| compound | symmetry | case | theory | result |
|---|---|---|---|---|
| MgLiSeI | R3m, rhombohedral | - | r2SCAN | volume 29 Å³/atom |
| Hf2AlSi2 | Immm | +1.6% biaxial strain in the (010) plane | HSE03 | density of states within about 0.2 eV of the Fermi level 0.369 states/eV per atom; energy relative to the unstrained cell 7.058 meV/atom; mean in-plane stress, positive in tension 3.999 GPa |
| TiZrMg2N4 | P2/m, monoclinic | - | PBEsol | hole mass (harmonic mean over directions) 0.441 m_e; shear modulus (Hill average) 145.6 GPa; Young's modulus (Hill average) 350.8 GPa; Poisson's ratio (Hill average) 0.205; longitudinal speed of sound in a polycrystal 9.032 km/s; transverse speed of sound in a polycrystal 5.502 km/s |
| NaLiTe | P4/nmm | - | PBEsol | energy of formation -1.0 eV/atom |